At the HISS level, the (100) surface plane of RbK2NbO4 (space group I-42m, #121) (8.9 Å thick film) shows a computed lowest direct bandgap of 4.521 eV.

According to r2SCAN+rVV10, the Fe_Mo defect (site 1 of 2) in ordered W0.5Mo0.5Se0.5Te1.5 (space group P3m1, #156) (sublattice concentration 1/6) has an a-axis lattice constant of 3.471 Å, a c-axis length of 27.89 Å, a mean dopant–neighbour distance over the 6 closest atoms of 2.638 Å and a relative change in volume per atom of -0.292 %.